Q: What does r2SCAN+rVV10 give for monoclinic AgCd2GaTe2S2 (Cm, No. 8)?
A: The heat of formation is -0.4 eV atom⁻¹.

Task: estimate the HSE06 result for monoclinic Ho2HgO4 (C2/m, No. 12) (remark: 4f levels left out).
Answer: calculated min. direct gap 3.76 eV and calculated E_g^SOC 3.66 eV

Task: estimate the r²SCAN result for V36Rh17AlC18 (P-6m2).
Answer: density ρ 7.75 g/cm³, signed distance to the hull of all other phases (positive above) 31 meV/atom, E_coh 6.13 eV atom⁻¹ and DOS(E_F) 0.74 per eV per atom

Q: What does r2SCAN+rVV10 give for LaSc3Se6 (P21/m)?
A: The compression modulus is 71 GPa.

Q: What does r2SCAN+rVV10 give for rhombohedral La3Pd4 (R-3, No. 148)?
A: The total magnetic moment per atom is 0.0 μ_B/atom.

Q: What does r²SCAN give for monoclinic Rb2Nb3F9 (C2/m, No. 12)?
A: The clamped-ion permittivity ε_∞ computed with the r2SCAN functional is 2.63.

Q: What does r²SCAN give for the (114) facet of tetragonal Pd2Pt5Zn (I4/mmm, No. 139) (remark: on (114), with the saddle 0.80 eV below the gas)?
A: The energy barrier for dissociating gaseous H2S on the surface (r²SCAN) is 0.00 eV.

Task: estimate the r²SCAN result for the (001) facet of orthorhombic MnSn15O32 (Fmmm, No. 69).
Answer: surface formation energy 1.3 J/m²

Q: What does HSE06 give for tetragonal TiSnO4 (I41md, No. 109)?
A: The calculated min. direct gap is 3.48 eV, the density ρ is 5.71 g/cm³ and the signed distance to the hull of all other phases (positive above) is 58 meV/atom.

Task: estimate the r²SCAN result for orthorhombic AgGaO2 (Pna21, No. 33).
Answer: clamped-ion permittivity ε_∞ computed with the r2SCAN functional 4.75

Q: What does r2SCAN+U give for orthorhombic GdTiO3?
A: The shear modulus G is 76 GPa and the tensile modulus is 200 GPa.

Task: estimate the HSE06 result for tetragonal BaCa26(O2)27 (I4/mmm, No. 139).
Answer: calculated E_g^SOC 4.94 eV